## NdO6SrTaZn (#216)
GGA-PBE results
remark: not the ground state
density: 7.328 g/cm³
mean distance to the nearest neighbour: 2.156 Å
lattice constant a: 8.044 Å
mean distance from the Nd site to its 12 nearest neighbours: 2.844 Å

## IrTe2 (#164), +2% biaxial strain parallel to (0001)
PBE+D3(BJ) results
strain normal to the (0001) plane: -1.969 %

## CaMgTe2Se8 (I-4), at 2 GPa
GGA-PBEsol results
change in volume: -3.452 %

## ordered Mg0.5Zn0.5O (#6), -1% biaxial strain parallel to (010)
PET-OMAD-S (machine-learned potential) results
volume: 11.8 Å³/atom